r²SCAN predicts that Cl on O's site next to Zn on Ga's site in beta-Ga2O3 [C2/m] (in its lowest form at each charge) (remark: not checked against measurements) has a lowest principal value of the elastic dipole (positive if it expands the crystal) (charge +2, Fermi level at the valence band top) of 5.9 eV, a middle principal value of the elastic dipole (positive if it expands the crystal) (charge +2, Fermi level at the valence band top) of 17.9 eV and a highest principal value of the elastic dipole (positive if it expands the crystal) (charge +2, Fermi level at the valence band top) of 19.7 eV.

HSE predicts that the F–Nb complex (F_O–Nb_Hf) in monoclinic HfO₂ (most favourable atomic arrangement for each defect charge) (remark: the supercell may bias an open shell's anisotropy; not checked against measurements) has a lowest principal value of the elastic dipole (positive if it expands the crystal) (charge 0) of -0.6 eV, a middle principal value of the elastic dipole (positive if it expands the crystal) (charge 0) of 1.6 eV and a highest principal value of the elastic dipole (positive if it expands the crystal) (charge 0) of 4.4 eV.

GGA-PBEsol predicts that interstitial vanadium in rhombohedral perovskite AlLaO₃ (most stable configuration on the diffusion path) (remark: rough, as the host's stress is far from linear; a rival form or path lies close; the supercell may bias an open shell's anisotropy; not checked against measurements) has a lowest principal value of the elastic dipole (positive if it expands the crystal) (charge +2, Fermi level at the valence band top) of 15.8 eV, a middle principal value of the elastic dipole (positive if it expands the crystal) (charge +2, Fermi level at the valence band top) of 20.5 eV and a highest principal value of the elastic dipole (positive if it expands the crystal) (charge +2, Fermi level at the valence band top) of 32.5 eV.

HSE predicts that the C–C complex (C_N–C_N) in Si₂N₂O [Cmc2₁] (most favourable atomic arrangement for each defect charge) (remark: the supercell may bias an open shell's anisotropy; not checked against measurements) has a lowest principal value of the elastic dipole (positive if it expands the crystal) (charge 0) of 5.7 eV, a middle principal value of the elastic dipole (positive if it expands the crystal) (charge 0) of 7.6 eV and a highest principal value of the elastic dipole (positive if it expands the crystal) (charge 0) of 12.5 eV.

HSE predicts that C on Al's site next to Mg on Al's site in α-Al2O3 [R-3c] (in its lowest form at each charge) (remark: not checked against measurements) has a lowest principal value of the elastic dipole (positive if it expands the crystal) (charge 0) of 4.6 eV, a middle principal value of the elastic dipole (positive if it expands the crystal) (charge 0) of 6.4 eV and a highest principal value of the elastic dipole (positive if it expands the crystal) (charge 0) of 14.8 eV.

HSE predicts that the F–vacancy complex (F_O–V_O) in cubic Sc₂O₃ [Ia-3] (most stable configuration on the diffusion path) (remark: a rival form or path lies close; not checked against measurements) has a lowest principal value of the elastic dipole (positive if it expands the crystal) (charge +1, Fermi level at the valence band top) of -0.7 eV, a middle principal value of the elastic dipole (positive if it expands the crystal) (charge +1, Fermi level at the valence band top) of 1.2 eV and a highest principal value of the elastic dipole (positive if it expands the crystal) (charge +1, Fermi level at the valence band top) of 2.2 eV.

r²SCAN gives the Au–vacancy pair (Au_Si–V_Si) in Si (most favourable atomic arrangement for each defect charge) a lowest principal value of the elastic dipole (positive if it expands the crystal) (charge -1, Fermi level at the valence band top) of -31.0 eV, a middle principal value of the elastic dipole (positive if it expands the crystal) (charge -1, Fermi level at the valence band top) of -13.3 eV and a highest principal value of the elastic dipole (positive if it expands the crystal) (charge -1, Fermi level at the valence band top) of -13.3 eV.

r²SCAN predicts that B on Ge's site next to Sb on Ge's site in diamond-cubic Ge [Fd-3m] (in its lowest form at each charge) has a lowest principal value of the elastic dipole (positive if it expands the crystal) (charge 0) of -5.2 eV, a middle principal value of the elastic dipole (positive if it expands the crystal) (charge 0) of -5.2 eV and a highest principal value of the elastic dipole (positive if it expands the crystal) (charge 0) of -4.0 eV.

DD-r2SCAN gives the Al–K complex (Al_Si–Kᵢ) in α-quartz SiO₂ (most favourable atomic arrangement for each defect charge) (remark: depends on the cell's size; not checked against measurements) a lowest principal value of the elastic dipole (positive if it expands the crystal) (charge 0) of 6.8 eV, a middle principal value of the elastic dipole (positive if it expands the crystal) (charge 0) of 8.4 eV and a highest principal value of the elastic dipole (positive if it expands the crystal) (charge 0) of 14.8 eV.

DD-r2SCAN predicts that the C–C complex (Cᵢ–Cᵢ) in 4H-SiC [P6₃mc] (most favourable atomic arrangement for each defect charge) (remark: not checked against measurements) has a lowest principal value of the elastic dipole (positive if it expands the crystal) (charge +1, Fermi level at the valence band top) of 8.6 eV, a middle principal value of the elastic dipole (positive if it expands the crystal) (charge +1, Fermi level at the valence band top) of 19.3 eV and a highest principal value of the elastic dipole (positive if it expands the crystal) (charge +1, Fermi level at the valence band top) of 61.4 eV.

r²SCAN gives the Ag–H complex (Ag_Zn–Hᵢ) in ZnO (most favourable atomic arrangement for each defect charge) (remark: not checked against measurements) a lowest principal value of the elastic dipole (positive if it expands the crystal) (charge +1, Fermi level at the valence band top) of 8.5 eV, a middle principal value of the elastic dipole (positive if it expands the crystal) (charge +1, Fermi level at the valence band top) of 13.4 eV and a highest principal value of the elastic dipole (positive if it expands the crystal) (charge +1, Fermi level at the valence band top) of 15.5 eV.

DD-r2SCAN gives interstitial Ir in GaAs (most favourable atomic arrangement for each defect charge) (remark: the spin is unsure) a lowest principal value of the elastic dipole (positive if it expands the crystal) (charge +1, Fermi level at the valence band top) of 4.9 eV, a middle principal value of the elastic dipole (positive if it expands the crystal) (charge +1, Fermi level at the valence band top) of 7.3 eV and a highest principal value of the elastic dipole (positive if it expands the crystal) (charge +1, Fermi level at the valence band top) of 15.5 eV.

HSE gives the Mg–H complex (Mg_Si–Hᵢ) in beta-Si₃N₄ (most favourable atomic arrangement for each defect charge) (remark: the pair may not be bound; not checked against measurements) a lowest principal value of the elastic dipole (positive if it expands the crystal) (charge -3, Fermi level at the valence band top) of 18.1 eV, a middle principal value of the elastic dipole (positive if it expands the crystal) (charge -3, Fermi level at the valence band top) of 23.4 eV and a highest principal value of the elastic dipole (positive if it expands the crystal) (charge -3, Fermi level at the valence band top) of 28.0 eV.

HSE gives the C–S complex (C_N–S_N) in AlN (most favourable atomic arrangement for each defect charge) (remark: the pair may not be bound; not checked against measurements) a lowest principal value of the elastic dipole (positive if it expands the crystal) (charge +2, Fermi level at the valence band top) of 4.5 eV, a middle principal value of the elastic dipole (positive if it expands the crystal) (charge +2, Fermi level at the valence band top) of 17.8 eV and a highest principal value of the elastic dipole (positive if it expands the crystal) (charge +2, Fermi level at the valence band top) of 31.4 eV.

r²SCAN gives C on O's site next to Y on Hf's site in HfZrO4 [Pc] (an ordered alloy, in its lowest form at each charge) (remark: not checked against measurements) a lowest principal value of the elastic dipole (positive if it expands the crystal) (charge -1, Fermi level at the valence band top) of 7.4 eV, a middle principal value of the elastic dipole (positive if it expands the crystal) (charge -1, Fermi level at the valence band top) of 11.8 eV and a highest principal value of the elastic dipole (positive if it expands the crystal) (charge -1, Fermi level at the valence band top) of 24.0 eV.

HSE predicts that the Li–P complex (Li_Ga–P_N) in GaN (most favourable atomic arrangement for each defect charge) (remark: not checked against measurements) has a lowest principal value of the elastic dipole (positive if it expands the crystal) (charge -1, Fermi level at the valence band top) of 9.3 eV, a middle principal value of the elastic dipole (positive if it expands the crystal) (charge -1, Fermi level at the valence band top) of 17.2 eV and a highest principal value of the elastic dipole (positive if it expands the crystal) (charge -1, Fermi level at the valence band top) of 17.2 eV.

HSE predicts that interstitial Ga in α-BeO (most stable configuration on the diffusion path) (remark: a rival form or path lies close; not checked against measurements) has a lowest principal value of the elastic dipole (positive if it expands the crystal) (charge +1, Fermi level at the valence band top) of 17.4 eV, a middle principal value of the elastic dipole (positive if it expands the crystal) (charge +1, Fermi level at the valence band top) of 25.8 eV and a highest principal value of the elastic dipole (positive if it expands the crystal) (charge +1, Fermi level at the valence band top) of 43.6 eV.

r²SCAN predicts that interstitial Ni in sphalerite (ZnS) (most stable configuration on the diffusion path) (remark: not checked against measurements) has a lowest principal value of the elastic dipole (positive if it expands the crystal) (charge 0) of 2.6 eV, a middle principal value of the elastic dipole (positive if it expands the crystal) (charge 0) of 2.6 eV and a highest principal value of the elastic dipole (positive if it expands the crystal) (charge 0) of 5.0 eV.

DD-r2SCAN gives the Be–vacancy complex (Be_Ga–V_Sb) in GaSb (most favourable atomic arrangement for each defect charge) (remark: not checked against measurements) a lowest principal value of the elastic dipole (positive if it expands the crystal) (charge +2, Fermi level at the valence band top) of 5.3 eV, a middle principal value of the elastic dipole (positive if it expands the crystal) (charge +2, Fermi level at the valence band top) of 5.3 eV and a highest principal value of the elastic dipole (positive if it expands the crystal) (charge +2, Fermi level at the valence band top) of 6.2 eV.

DD-r2SCAN predicts that Mg on C's site next to O on C's site in C [Fd-3m] (in its lowest form at each charge) (remark: the spin is unsure) has a lowest principal value of the elastic dipole (positive if it expands the crystal) (charge 0) of 25.0 eV, a middle principal value of the elastic dipole (positive if it expands the crystal) (charge 0) of 34.2 eV and a highest principal value of the elastic dipole (positive if it expands the crystal) (charge 0) of 46.6 eV.

HSE predicts that the Si–vacancy complex (Si_In–V_In) in CuAu-I ordered GaInAs₂ [P-4m2] (alloy with ordered site occupancies, energetically preferred defect structure taken separately for each charge) (remark: the spin is unsure; not checked against measurements) has a lowest principal value of the elastic dipole (positive if it expands the crystal) (charge 0) of -18.6 eV, a middle principal value of the elastic dipole (positive if it expands the crystal) (charge 0) of -14.1 eV and a highest principal value of the elastic dipole (positive if it expands the crystal) (charge 0) of -10.1 eV.

DD-r2SCAN predicts that the Al–Al complex (Al_Sn–Al_Sn) in rutile SnO₂ [P4₂/mnm] (most favourable atomic arrangement for each defect charge) (remark: the supercell may bias an open shell's anisotropy; not checked against measurements) has a lowest principal value of the elastic dipole (positive if it expands the crystal) (charge 0) of -25.0 eV, a middle principal value of the elastic dipole (positive if it expands the crystal) (charge 0) of -16.1 eV and a highest principal value of the elastic dipole (positive if it expands the crystal) (charge 0) of -15.8 eV.

DD-r2SCAN gives Ga on Ge's site next to a vacancy of O in rutile GeO2 [P42/mnm] (in its lowest form at each charge) (remark: not checked against measurements) a lowest principal value of the elastic dipole (positive if it expands the crystal) (charge -1, Fermi level at the valence band top) of -1.3 eV, a middle principal value of the elastic dipole (positive if it expands the crystal) (charge -1, Fermi level at the valence band top) of 5.3 eV and a highest principal value of the elastic dipole (positive if it expands the crystal) (charge -1, Fermi level at the valence band top) of 8.9 eV.

RPBE predicts that the Au–vacancy complex (Au_Ta–V_Ta) in rocksalt TaC (most stable configuration on the diffusion path) (remark: a rival form or path lies close; not checked against measurements) has a lowest principal value of the elastic dipole (positive if it expands the crystal) of 6.0 eV, a middle principal value of the elastic dipole (positive if it expands the crystal) of 8.3 eV and a highest principal value of the elastic dipole (positive if it expands the crystal) of 19.3 eV.

DD-r2SCAN gives the F–Ti complex (F_O–Ti_Mg) in MgO (most favourable atomic arrangement for each defect charge) (remark: the supercell may bias an open shell's anisotropy; a doubtful electronic state; not checked against measurements) a lowest principal value of the elastic dipole (positive if it expands the crystal) (charge 0) of 6.0 eV, a middle principal value of the elastic dipole (positive if it expands the crystal) (charge 0) of 9.0 eV and a highest principal value of the elastic dipole (positive if it expands the crystal) (charge 0) of 9.0 eV.